molybdenum disulfide, two-dimensional structure, in-plane uniaxial ε = +1.5%, ⊥ shortest lattice translation / WC / electron affinity: 4.26 eV
cadmium fluoride, two-dimensional structure / HSE06@PBE / electron affinity: 4.47 eV
MoSe2, sheet / PBE0@PBE / electron affinity: 3.03 eV
Sb2Te2S, two-dimensional structure / DFT-PBEsol / electron affinity: 4.41 eV
Cd2SbI, two-dimensional structure / DFT-HSE06 (remark: doubtful) / electron affinity: 3.68 eV
BiSbSTe2, sheet, -1% biaxial strain in its plane / revPBE / electron affinity: 4.16 eV
tin monosulfide, two-dimensional structure / WC / electron affinity: 3.22 eV
WMoS4, sheet / DFT-PBEsol / electron affinity: 4.04 eV
BaIn2Te4, two-dimensional structure / PBE0@PBE / electron affinity: 4.57 eV
cadmium chloride, two-dimensional structure, biaxial strain ε_∥ = -0.8% / LAK / electron affinity: 3.77 eV
copper(II) fluoride, two-dimensional structure / PBE+U / electron affinity: 5.52 eV
In2Ga2SSe3, two-dimensional structure, biaxial strain ε_∥ = -1.5% / DFT-PBE (remark: doubtful) / electron affinity: 3.98 eV